Calculated properties

crystal; symmetry; theory; remark; calculated band gap [eV]
Ca2Al(OH)6Br·2H2O; P-1; hybrid DFT (HSE06); -; 5.97
rhombohedral RuMgYb2O6; No. 148; hybrid DFT (HSE06); -; 1.85
tetragonal C33H20; No. 82; hybrid DFT (HSE06); -; 4.22
monoclinic NpY2Na2Se6; No. 12; r2SCAN+rVV10; -; 1.48
rhombohedral WHfNa2O6; No. 148; hybrid DFT (HSE06); -; 3.89
monoclinic Au2Pd2Sc; No. 12; DFT (r2SCAN); -; 0.00
triclinic Cr3GaS5; No. 1; DFT (r2SCAN); -; 0.85
rhombohedral MnCaNa2Cl6; No. 146; hybrid DFT (HSE06); -; 5.83
monoclinic NpRb3Se4; No. 13; hybrid DFT (HSE06); -; 0.98
monoclinic CrRbP2O7; No. 14; hybrid DFT (HSE06); -; 5.03
hexagonal PtZn3Nd4Ba4O15; No. 186; hybrid DFT (HSE06); 4f levels left out; 4.26
tetragonal CrCu2YSr2O8; No. 123; hybrid DFT (HSE06); -; 0.42